Simulation summary

Task: estimate the PET-MAD-S 1.6 (machine-learned potential) result for CsPbH [P21/m] (on the lattice of CsSnH).
Answer: shear modulus (Hill average) 7.55 GPa, Young's modulus (Hill average) 18.94 GPa, Poisson's ratio (Hill average) 0.255, longitudinal speed of sound in a polycrystal 2.040 km/s, transverse speed of sound in a polycrystal 1.170 km/s and elastic Debye temperature 119.2 K

Q: What does MACE-MPA-0 (machine-learned potential) give for Ca3Al3Si2NbO14 [P321]?
A: The shear modulus (Hill average) is 41.86 GPa, the Young's modulus (Hill average) is 110.4 GPa, the elastic constant C11 is 142.0 GPa, the elastic constant C12 is 67.38 GPa, the elastic constant C13 is 73.28 GPa and the elastic constant C33 is 220.4 GPa.

Task: estimate the MACE-MPA-0 (machine-learned potential) result for MgLaNi2Al2 [P-3m1].
Answer: shear modulus (Hill average) 36.91 GPa, Young's modulus (Hill average) 93.73 GPa, elastic constant C11 145.2 GPa, elastic constant C12 56.90 GPa, elastic constant C13 34.98 GPa and elastic constant C33 90.65 GPa

Task: estimate the PET-OMat-S (machine-learned potential) result for Mn3Cu2Cd3 [Immm].
Answer: shear modulus (Hill average) 32.95 GPa, Young's modulus (Hill average) 86.70 GPa, Poisson's ratio (Hill average) 0.316, longitudinal speed of sound in a polycrystal 3.887 km/s, transverse speed of sound in a polycrystal 2.018 km/s and elastic Debye temperature 266.1 K

Q: What does PET-OMat-S+D3(BJ) (machine-learned potential) give for Cd3Hg3SSe5 [P3m1]?
A: The shear modulus (Hill average) is 13.54 GPa, the Young's modulus (Hill average) is 37.22 GPa, the elastic constant C11 is 67.06 GPa, the elastic constant C12 is 42.40 GPa, the elastic constant C13 is 36.07 GPa and the elastic constant C33 is 80.83 GPa.

Task: estimate the SevenNet-0 (machine-learned potential) result for Ba2Mn3O5 [Immm].
Answer: shear modulus (Hill average) 36.89 GPa, Young's modulus (Hill average) 95.71 GPa, Poisson's ratio (Hill average) 0.297, longitudinal speed of sound in a polycrystal 4.816 km/s, transverse speed of sound in a polycrystal 2.588 km/s and elastic Debye temperature 343.9 K

Task: estimate the DFT (PBEsol) result for SrSi4O9 [P-6c2] (on the lattice of BaSi4O9).
Answer: shear modulus (Hill average) 68.76 GPa, Young's modulus (Hill average) 173.8 GPa, elastic constant C11 200.8 GPa, elastic constant C12 57.11 GPa and elastic constant C13 81.32 GPa

Q: What does r2SCAN+rVV10 give for Ge3Se2Te [P3m1]?
A: The shear modulus (Hill average) is 27.30 GPa, the Young's modulus (Hill average) is 66.54 GPa, the elastic constant C11 is 106.1 GPa, the elastic constant C12 is 26.15 GPa and the elastic constant C13 is 24.29 GPa.

Task: estimate the EAM (force field) result for WTa6 [I4/mmm].
Answer: shear modulus (Hill average) 75.35 GPa, Young's modulus (Hill average) 201.2 GPa, elastic constant C11 272.6 GPa, elastic constant C12 166.4 GPa, elastic constant C13 167.2 GPa and elastic constant C33 288.0 GPa

Task: estimate the DFT (PBEsol) result for WCu7 [Fm-3m] (on the lattice of WRh7).
Answer: shear modulus (Hill average) 38.74 GPa, Young's modulus (Hill average) 101.1 GPa, elastic constant C11 116.9 GPa, elastic constant C12 70.85 GPa, elastic constant C44 54.89 GPa and Poisson's ratio (Hill average) 0.305

Task: estimate the hybrid DFT (HSE06) result for SrBiFeZrO6 [R3] (remark: not the ground state).
Answer: shear modulus (Hill average) 65.24 GPa, Young's modulus (Hill average) 166.3 GPa, elastic constant C11 242.8 GPa, elastic constant C12 112.6 GPa, elastic constant C13 59.81 GPa and elastic constant C33 182.0 GPa

Task: estimate the DFT (PBEsol) result for MgCdO2 [P4/mmm].
Answer: shear modulus (Hill average) 70.57 GPa, Young's modulus (Hill average) 183.1 GPa, elastic constant C11 250.2 GPa, elastic constant C12 96.92 GPa and elastic constant C13 105.4 GPa

Q: What does DFT (PBEsol) give for Mg2Hg2SSe3 [R3m]?
A: The shear modulus (Hill average) is 14.79 GPa, the Young's modulus (Hill average) is 40.48 GPa, the elastic constant C11 is 77.22 GPa, the elastic constant C12 is 42.44 GPa, the elastic constant C13 is 35.65 GPa and the elastic constant C33 is 78.08 GPa.

Q: What does PET-MAD-S 1.6 (machine-learned potential) give for Sc2AuAl3 [P3m1]?
A: The shear modulus (Hill average) is 53.40 GPa, the Young's modulus (Hill average) is 131.2 GPa, the elastic constant C11 is 188.8 GPa, the elastic constant C12 is 64.33 GPa, the elastic constant C13 is 52.50 GPa and the elastic constant C33 is 79.62 GPa.

Task: estimate the PET-MAD-S 1.6 (machine-learned potential) result for InB3N2P2 [Pm].
Answer: shear modulus (Hill average) 25.79 GPa, Young's modulus (Hill average) 63.57 GPa, Poisson's ratio (Hill average) 0.232, longitudinal speed of sound in a polycrystal 4.784 km/s, transverse speed of sound in a polycrystal 2.825 km/s and elastic Debye temperature 375.9 K

Q: What does PET-OMat-S+D3(BJ) (machine-learned potential) give for boron tribromide [P63/m] (at 8 GPa)?
A: The shear modulus (Hill average) is 19.61 GPa, the Young's modulus (Hill average) is 51.75 GPa, the elastic constant C11 is 96.34 GPa, the elastic constant C12 is 29.57 GPa, the elastic constant C13 is 26.76 GPa and the elastic constant C33 is 74.94 GPa.

Task: estimate the PET-MAD-S 1.6 (machine-learned potential) result for V6Ga2C [I4/mmm].
Answer: shear modulus (Hill average) 73.85 GPa, Young's modulus (Hill average) 194.6 GPa, elastic constant C11 256.6 GPa, elastic constant C12 174.1 GPa, elastic constant C13 133.1 GPa and elastic constant C33 221.2 GPa

Task: estimate the MACE-MPA-0 (machine-learned potential) result for manganese(III) fluoride [Pm-3m].
Answer: shear modulus (Hill average) 37.87 GPa, Young's modulus (Hill average) 97.49 GPa, elastic constant C11 167.7 GPa, elastic constant C12 30.66 GPa, elastic constant C44 24.90 GPa and Poisson's ratio (Hill average) 0.287

Task: estimate the SevenNet-0 (machine-learned potential) result for Sr2CuF8 [C2/m].
Answer: shear modulus (Hill average) 11.64 GPa, Young's modulus (Hill average) 32.48 GPa, Poisson's ratio (Hill average) 0.395, longitudinal speed of sound in a polycrystal 4.195 km/s, transverse speed of sound in a polycrystal 1.749 km/s and elastic Debye temperature 236.2 K

Task: estimate the MACE-MPA-0 (machine-learned potential) result for Ca4MgSe5 [R-3m].
Answer: shear modulus (Hill average) 32.58 GPa, Young's modulus (Hill average) 80.80 GPa, elastic constant C11 92.41 GPa, elastic constant C12 31.11 GPa, elastic constant C13 31.67 GPa and elastic constant C33 92.44 GPa

Q: What does PET-OMat-S (machine-learned potential) give for PbGeSi4N8 [I-4]?
A: The shear modulus (Hill average) is 110.0 GPa, the Young's modulus (Hill average) is 279.5 GPa, the elastic constant C11 is 315.4 GPa, the elastic constant C12 is 136.5 GPa, the elastic constant C13 is 159.8 GPa and the elastic constant C33 is 285.1 GPa.

Task: estimate the PET-OMat-S (machine-learned potential) result for Fe5Si [P-3m1].
Answer: shear modulus (Hill average) 79.72 GPa, Young's modulus (Hill average) 206.2 GPa, elastic constant C11 319.9 GPa, elastic constant C12 115.0 GPa, elastic constant C13 76.27 GPa and elastic constant C33 321.3 GPa

Q: What does EAM (force field) give for TiMo5Al2 [P-4m2]?
A: The shear modulus (Hill average) is 85.88 GPa, the Young's modulus (Hill average) is 223.7 GPa, the elastic constant C11 is 331.8 GPa, the elastic constant C12 is 109.1 GPa, the elastic constant C13 is 113.2 GPa and the elastic constant C33 is 367.0 GPa.

Task: estimate the MACE-MPA-0 (machine-learned potential) result for CrRuIr2 [P4/mmm].
Answer: shear modulus (Hill average) 218.5 GPa, Young's modulus (Hill average) 533.3 GPa, elastic constant C11 549.4 GPa, elastic constant C12 204.9 GPa, elastic constant C13 198.3 GPa and elastic constant C33 562.3 GPa

Task: estimate the PET-MAD-S 1.6 (machine-learned potential) result for HfZrTiN3 [P21/m].
Answer: shear modulus (Hill average) 138.6 GPa, Young's modulus (Hill average) 344.6 GPa, highest zone-centre vibration of the computed cell 539.1 cm⁻¹, energy relative to the P2/m order -2.899 meV/atom, Poisson's ratio (Hill average) 0.243 and longitudinal speed of sound in a polycrystal 6.756 km/s

Q: What does DFT (r2SCAN) give for Lu3O4I [P4/mmm] (on the lattice of Lu3O4At)?
A: The shear modulus (Hill average) is 29.16 GPa, the Young's modulus (Hill average) is 74.18 GPa, the elastic constant C11 is 194.5 GPa, the elastic constant C12 is 63.32 GPa and the elastic constant C13 is 4.85 GPa.

Task: estimate the DFT (PBEsol) result for SrCaSSe [R3m].
Answer: shear modulus (Hill average) 34.23 GPa, Young's modulus (Hill average) 84.39 GPa, elastic constant C11 94.96 GPa, elastic constant C12 27.53 GPa and elastic constant C13 34.92 GPa

Q: What does PET-OMat-S (machine-learned potential) give for Ag7Ni2 [I4/mmm]?
A: The shear modulus (Hill average) is 27.73 GPa, the Young's modulus (Hill average) is 76.32 GPa, the elastic constant C11 is 143.8 GPa, the elastic constant C12 is 65.30 GPa, the elastic constant C13 is 98.04 GPa and the elastic constant C33 is 113.1 GPa.

Q: What does PET-OMat-S (machine-learned potential) give for Co2Cu5 [R-3m]?
A: The shear modulus (Hill average) is 59.56 GPa, the Young's modulus (Hill average) is 158.5 GPa, the elastic constant C11 is 265.4 GPa, the elastic constant C12 is 116.8 GPa, the elastic constant C13 is 92.84 GPa and the elastic constant C33 is 270.8 GPa.

Q: What does MACE-MPA-0+D3(BJ) (machine-learned potential) give for MgIn2SeSTe2 [Pc]?
A: The shear modulus (Hill average) is 13.80 GPa, the Young's modulus (Hill average) is 36.15 GPa, the highest zone-centre vibration of the computed cell is 304.0 cm⁻¹, the energy relative to the P1 order with 67% unlike pairs is 7.303 meV/atom, the Poisson's ratio (Hill average) is 0.310 and the longitudinal speed of sound in a polycrystal is 3.233 km/s.

Q: What does EAM (force field) give for AuCu2Ag [P4/mmm]?
A: The shear modulus (Hill average) is 28.21 GPa, the Young's modulus (Hill average) is 78.74 GPa, the elastic constant C11 is 174.4 GPa, the elastic constant C12 is 101.5 GPa, the elastic constant C13 is 123.3 GPa and the elastic constant C33 is 122.1 GPa.

Q: What does SevenNet-l3i5 (machine-learned potential) give for Mg2Co2Pb [P4/mbm] (remark: doubtful: it relaxed to a cell whose proportions differ from the given one's by over 8%)?
A: The shear modulus (Hill average) is 22.39 GPa, the Young's modulus (Hill average) is 60.49 GPa, the elastic constant C11 is 114.3 GPa, the elastic constant C12 is 64.75 GPa, the elastic constant C13 is 53.14 GPa and the elastic constant C33 is 68.91 GPa.